DFT results

La$_2$YAlBr$_3$ (space group P4/mmm, #123) | vdW-DF2 | volume: 34.4 Å³/atom
Cu$_{13}$O$_7$(1 0 0) slab (space group P2/c, #13) | r²SCAN+U+rVV10 | surface energy: 1.02 J/m2
BaCu$_2$Te$_2$ (space group Pnma, #62) | r²SCAN | shear modulus: 22 GPa | Young's modulus: 59 GPa
Ni$_2$FeSbO$_6$ (space group R3, #146) | HSE06 | net moment: 0.10 μB/atom
GaSeI (space group Pca2$_1$, #29) | r²SCAN+rVV10 | net moment: 0.00 μB/atom
LiAgHgGeS$_4$ (space group Pc, #7) | r²SCAN | volume: 22.3 Å³/atom
Nb$_4$Co$_3$NiSn$_4$H (space group Cm, #8), spin-paired calculation | r²SCAN | energy of formation: -0.18 eV/atom
Hg$_2$TeSe (space group R3m, #160) | r²SCAN+rVV10 | bulk modulus: 47 GPa
Zr$_2$TiPb$_2$C$_2$ (space group R-3m, #166) | r²SCAN | volume: 18.1 Å³/atom
Mg$_{32}$Hf$_4$BiN$_3$ (space group P-3m1, #164) | r²SCAN | bulk modulus: 52 GPa
GeSi$_3$ (space group P-4m2, #115) | G0W0 with spin-orbit coupling | computed band gap: 1.04 eV
LuGeSe$_3$ (space group P-31c, #163) | HSE06+D3 | volume: 25.1 Å³/atom
MnNiRh$_2$Ga$_2$(0 1 0) slab (space group Immm, #71) | r²SCAN | surface energy: 1.70 J/m2
LiAlSi$_2$As$_4$ (space group I-4, #82) | r²SCAN | density: 3.75 g/cm³ | energy above competing phases: 18 meV/atom | cohesive energy: 3.61 eV/atom
Li$_7$Ag$_5$Sc$_4$Sn$_4$O$_{20}$ (space group C2/m, #12) | r²SCAN+rVV10 | density: 5.55 g/cm³ | energy above competing phases: 35 meV/atom | cohesive energy: 5.04 eV/atom
o-MgB$_{12}$C$_2$ | r²SCAN | volume: 7.2 Å³/atom